Nd₂Li₂Si₃ (space group Cmcm, no. 63) / r2SCAN / modulus of rigidity (G): 55 GPa / elastic modulus: 130 GPa